Calculated properties

| compound | system | method | remark | result |
|---|---|---|---|---|
| Mg-doped polar orthorhombic Hf0.5Zr0.5O2 (Pca2₁) with Mg on 6.25% of cation sites and charge-compensating vacancies on 3.12% of O sites | (111) film, +2% biaxial strain, Hf15Zr15Mg2O62 SQS cell, single domain, axis 1 = long axis, axis 3 ∥ P (fluorite reference) | DFT (PBEsol) | not checked against measurements | 33 component of the piezoelectric stress tensor e -0.67 C/m²; 31 component of the piezoelectric stress tensor e -1.05 C/m²; 32 component of the piezoelectric stress tensor e -1.20 C/m²; 15 component of the piezoelectric stress tensor e 0.00 C/m²; 24 component of the piezoelectric stress tensor e 0.81 C/m² |
| wurtzite Al0.75Sc0.25N with Y on 8.33% of the cation sites | (0001) film at +2% biaxial strain, one quasi-random Al32Sc12Y4N48 cell, single domain | DFT (r2SCAN) | not checked against measurements | 33 component of the piezoelectric stress tensor e 2.84 C/m²; 31 component of the piezoelectric stress tensor e -0.66 C/m²; 15 component of the piezoelectric stress tensor e -0.16 C/m²; piezoelectric stress constant e31,f of a clamped thin film -2.49 C/m² |
| Al-doped polar orthorhombic Hf0.5Zr0.5O2 (Pca2₁) with Al on 12.5% of cation sites and charge-compensating vacancies on 3.12% of O sites | (111) film, 0% biaxial strain, Hf14Zr14Al4O62 SQS cell, single domain, axis 1 = long axis, axis 3 ∥ P (fluorite reference) | DFT (PBEsol) | not checked against measurements; a more distorted form of the stress-free polar phase is lower; linear only in small strains | 33 component of the piezoelectric stress tensor e -2.78 C/m²; 31 component of the piezoelectric stress tensor e -1.00 C/m²; 32 component of the piezoelectric stress tensor e -1.57 C/m²; 15 component of the piezoelectric stress tensor e -0.19 C/m²; 24 component of the piezoelectric stress tensor e 0.65 C/m² |
| ZrO2 in the polar orthorhombic Pca2_1 structure doped with Sn at 6.25% of cation sites and containing uncompensated O vacancies at 3.12% of O sites | 0 GPa, Zr30Sn2O62 quasirandom supercell, single configuration, single domain, 1-axis on the long axis, 3-axis on the polarization vector as defined from cubic fluorite | DFT-LDA | not checked against measurements | 33 component of the piezoelectric stress tensor e -1.56 C/m²; 31 component of the piezoelectric stress tensor e -1.33 C/m²; 32 component of the piezoelectric stress tensor e -1.96 C/m²; 15 component of the piezoelectric stress tensor e -0.24 C/m²; 24 component of the piezoelectric stress tensor e 0.74 C/m² |
| wurtzite GaN with Y on 16.7% of the cation sites | (0001) film at -2% biaxial strain, one quasi-random Ga40Y8N48 cell, single domain | r²SCAN+rVV10 | not checked against measurements | 33 component of the piezoelectric stress tensor e 0.90 C/m²; 31 component of the piezoelectric stress tensor e -0.70 C/m²; 15 component of the piezoelectric stress tensor e -0.51 C/m²; piezoelectric stress constant e31,f of a clamped thin film -1.05 C/m² |
| wurtzite-type Al0.67Sc0.33N with boron substituted on 16.7% of the cation sites | (0001) monodomain film, in-plane biaxial strain +3%, a single quasi-random Al24Sc16B8N48 configuration | DFT (r2SCAN) | not checked against measurements | 33 component of the piezoelectric stress tensor e 3.03 C/m²; 31 component of the piezoelectric stress tensor e -0.41 C/m²; 15 component of the piezoelectric stress tensor e -0.16 C/m²; piezoelectric stress constant e31,f of a clamped thin film -2.59 C/m² |
| wurtzite-type Al0.83Sc0.17N with yttrium substituted on 4.17% of the cation sites | unstressed single-domain crystal, disorder represented by a single Al38Sc8Y2N48 quasirandom cell | hybrid DFT (HSE06) | not checked against measurements | 33 component of the piezoelectric stress tensor e 1.99 C/m²; 31 component of the piezoelectric stress tensor e -0.69 C/m²; 15 component of the piezoelectric stress tensor e -0.31 C/m²; piezoelectric stress constant e31,f of a clamped thin film -1.61 C/m² |
| Gd-doped polar orthorhombic Hf0.5Zr0.5O2 (Pca2₁) with Gd on 12.5% of cation sites and charge-compensating vacancies on 3.12% of O sites | (001) film, +2% biaxial strain, Hf14Zr14Gd4O62 SQS cell, single domain, axis 1 = long axis, axis 3 ∥ P (fluorite reference) | r²SCAN+rVV10 | not checked against measurements | 33 component of the piezoelectric stress tensor e -1.71 C/m²; 31 component of the piezoelectric stress tensor e -2.14 C/m²; 32 component of the piezoelectric stress tensor e -1.64 C/m²; 15 component of the piezoelectric stress tensor e -0.28 C/m²; 24 component of the piezoelectric stress tensor e 0.46 C/m² |
| Be-doped polar orthorhombic HfO2 (Pca2₁) with Be on 6.25% of cation sites and charge-compensating vacancies on 3.12% of O sites | 0 GPa, Hf30Be2O62 quasirandom supercell, single configuration, single domain, 1-axis on the long axis, 3-axis on the polarization vector as defined from cubic fluorite | DFT (PBEsol) | not checked against measurements | 33 component of the piezoelectric stress tensor e -1.10 C/m²; 31 component of the piezoelectric stress tensor e -1.30 C/m²; 32 component of the piezoelectric stress tensor e -1.16 C/m²; 15 component of the piezoelectric stress tensor e -0.03 C/m²; 24 component of the piezoelectric stress tensor e 0.75 C/m² |
| wurtzite AlN co-doped with B (8.33% of cation sites) and Lu (8.33% of cation sites) | unstressed single-domain crystal, disorder represented by a single Al40B4Lu4N48 quasirandom cell | DFT (PBEsol) | not checked against measurements | 33 component of the piezoelectric stress tensor e 1.67 C/m²; 31 component of the piezoelectric stress tensor e -0.57 C/m²; 15 component of the piezoelectric stress tensor e -0.33 C/m²; piezoelectric stress constant e31,f of a clamped thin film -1.21 C/m² |
| wurtzite-type GaN with scandium substituted on 41.7% of the cation sites | (0001) monodomain film, in-plane biaxial strain -2%, a single quasi-random Ga28Sc20N48 configuration | DFT (PBEsol) | not checked against measurements | 33 component of the piezoelectric stress tensor e 1.19 C/m²; 31 component of the piezoelectric stress tensor e -0.61 C/m²; 15 component of the piezoelectric stress tensor e -0.36 C/m²; piezoelectric stress constant e31,f of a clamped thin film -1.25 C/m² |
| Er-doped polar orthorhombic HfO2 (Pca2₁) with Er on 6.25% of cation sites and charge-compensating vacancies on 1.56% of O sites | (111) film, 0% biaxial strain, Hf30Er2O63 SQS cell, single domain, axis 1 = long axis, axis 3 ∥ P (fluorite reference) | DFT-LDA | not checked against measurements | 33 component of the piezoelectric stress tensor e -1.32 C/m²; 31 component of the piezoelectric stress tensor e -1.01 C/m²; 32 component of the piezoelectric stress tensor e -1.28 C/m²; 15 component of the piezoelectric stress tensor e -0.10 C/m²; 24 component of the piezoelectric stress tensor e 0.70 C/m² |